BiRu2O6 (space group #162), (0001) biaxial strain, ε = +3%; r2SCAN; calculated band-gap energy: 0.00 eV